DFT results

| crystal | space group | case | theory | work function Φ [eV] |
|---|---|---|---|---|
| TiAuAl | P63/mmc, hexagonal | (10-12)-oriented surface | r2SCAN | 4.24 |
| BaPd2In | Pmmn, orthorhombic | (001)-oriented surface | r2SCAN | 2.06 |